| Crystal | Space group | System | Theory | Remark | Result |
|---|---|---|---|---|---|
| bare Ru(0001) | - | reaction AlCl3 → AlCl2* + Cl* at a full inhibitor layer of aniline (bound by aniline → C6H6N* + ½ H2; 1.9 per nm²), 1.57 nm² cell | r2SCAN+rVV10 | an unconfirmed saddle | transition-state Al–Cl distance (reacting atoms) 2.81 angstrom; transition-state Al–Ru distance (reacting atoms) 3.42 angstrom; transition-state Cl–Ru distance (reacting atoms) 2.74 angstrom |
| bilayer of GaSe-type Ga2SSe (Se-Ga-Ga-S from the bottom) on H-MoTe2 in AbA AccA stacking | - | sites lettered from the bottom, anions in capitals, strained to a common lattice | rev-vdW-DF2 | not checked against measurements | out-of-plane potential difference (top minus bottom, in vacuum) -249.0 mV |
| SiO2(101) (α-cristobalite, 4.9 single silanols/nm²) | - | band of the N-H stretch of NH bonded to Hf and N (one mode per cell) at the reacting site after the step O-HfCl3* + N2H4 → O-HfCl2(NHNH2)* + HCl (earlier: HfCl4 binds at O-H and loses Cl as HCl), 1.6 nm² cell | rev-vdW-DF2 | such values missed their lab check in r2SCAN+rVV10; the product may have lower forms | harmonic wavenumber 3379 cm⁻¹ |
| *SiCl2I → *SiClI + *Cl on C54-TiSi2(111) (Si-terminated) | - | - | harmonic transition-state theory on rev-vdW-DF2 | this method missed its lab check on barriers | decadic logarithm of the forward rate coefficient in s⁻¹ at 200 °C 10.0; decadic logarithm of the forward rate coefficient in s⁻¹ at 300 °C 10.5; decadic logarithm of the forward rate coefficient in s⁻¹ at 400 °C 10.8; log10 k_b (s⁻¹ per site, unit coverages) at 300 °C 11.0 |
| alpha-aluminium oxide | - | defect pair of a substitutional N impurity at the O site and a substitutional N impurity at the O site, charge 0, C1 symmetry | r²SCAN | - | nitrogen–nitrogen bond distance in the defect centre 1.713 angstrom; net spin magnetic moment 0 μB |
| clean Ir(111) | - | C atom (bonded to H and 2 C, and to Ir of the surface; C-C 1.48 to 1.52 Å, C-surface Ir 2.12 Å; one of 3 alike) of intact adsorbed CpH, coverage 0.98 per nm² | PBEsol ΔSCF on r2SCAN+rVV10 geometries | not checked against measurements | core-level C 1s binding-energy shift (relative to C bonded to H and 2 C in gaseous CpH, 1.35 and 1.46 Å from its heavy neighbours, after adding the adsorbate-free surface's work function) -0.98 eV |
| NiSi(010) (clean surface, Pnma indexing, b = shortest axis) | - | O atom (bonded to C; O-C 1.14 Å; one of 2 alike) of intact adsorbed Co(CO)3(NO), coverage 0.89 per nm² | PBEsol ΔSCF on r2SCAN+rVV10 geometries | not checked against measurements; the thin slab distorts; the surface is metastable, as it has a lower form; partly dissociated, with a bond stretched by over 18%; a bond of the surface opens | O 1s core-level shift (CLS) from O bound to C in gas-phase Co(CO)3(NO) after conversion to the vacuum scale by adding the adsorbate-free surface's work function -2.61 eV |
| AgO (silver monoxide) | P4_2/mmc | r2SCAN structure | HSE06 + Boltzmann transport with a constant mean free path | the same calculation in r2SCAN missed its lab check | ordinary Hall effect (OHE) coefficient in a weak a-axis magnetic field at 295 K (negative for electrons) -3.86 ×10⁻¹⁰ m³/C; ordinary part of the weak-field Hall coefficient at 295 K for H//c (R_H < 0 if electron-like) 2.82 ×10⁻¹⁰ m³/C; orientation-averaged normal Hall coefficient at 295 K (low field, negative for n-type conduction) -1.64 ×10⁻¹⁰ m³/C |
| MoSi2 | I4/mmm | neutral Mo vacancy, rich limits set by the pure elements or spontaneous vacancies, ignoring other compounds | r²SCAN | not checked against measurements; may not be converged with the cell's size | E_f (Mo-rich) 3.99 eV; E_f (Si-rich) 2.58 eV |
| Mo3Si (trimolybdenum silicide) | Pm-3n | (111)-oriented surface, outer planes as cut: Mo3/Si/Mo3/Si at depths of 0.0/0.7/1.4/2.1 Å | optB88-vdW//rev-vdW-DF2 | not checked against measurements | E_surf (at mid-range chemical potentials) 3.20 J m-2 |
| cleavage of the Si–Br bond by water, assisted by H3PO4, in the Si(SiH3)3–Br cluster model of halogen-etched silicon in aqueous solution | - | 3 further explicit waters, etchant at 1 mol/L, associative path | B3LYP-D4/C-PCM | this method missed its lab check; rough, as its top isn't a saddle | Gibbs free energy increase at 25 °C between the two points that define the ωB97M-V barrier 51.4 kJ/mol |
| a free-standing (001) film of 8 cation layers cut from polar orthorhombic (Pca21) HfO2 | - | polar axis c, with 2 H2O taken up on each face and 1 × (H⁺ taken off on the positive face and H⁺ added on the negative face) per 26 Å² cell | r2SCAN+rVV10 | not checked against measurements | ECN of cation layer 7 from the P+ surface 6.7; ECN of cation layer 8 from the P+ surface 6.8 |
| dissociative (e,2e) reaction of gas-phase OsH leading to H⁺ and atomic Os | - | - | CCSD(T)//ωB97X-D3(BJ) | not checked against measurements | thermochemical reaction threshold ΔE(0 K) 16.09 eV |
| Si (elemental silicon) | Fd-3m | brittle cleavage on a (111) plane containing an interstitial hydrogen layer, 15.61 H per nm² or 2 per primitive cell of the plane, neutral cell, cut between atomic planes 2.36 Å apart | r2SCAN+rVV10 on r2SCAN geometries | not checked against measurements; the guests by themselves already part the crystal | change in unrelaxed cleavage energy per H atom with respect to the pristine crystal -1.34 eV; rigid-block cohesive strength estimated at the separation of maximum traction in r2SCAN 0.35 GPa; estimated change in peak cohesive stress (σ_max − σ_max,pure)/σ_max,pure at the r2SCAN peak-traction opening -98.5 % |
| gas-phase dissociative ionization e⁻ + LaCl2(OMe) → LaCl2⁺ + OCH3 + 2 e⁻ | - | - | r2SCAN-D4//ωB97X-D3(BJ) | not checked against measurements | thermochemical reaction threshold ΔE(0 K) 10.67 eV |
| gas-phase reaction Mo2O2Cl6 → 2 MoOCl3 | - | - | CCSD(T)//PBE0-D3(BJ) | not checked against measurements; a ground state's spin is unsure | enthalpy of dissociation at 298 K 121.3 kJ/mol |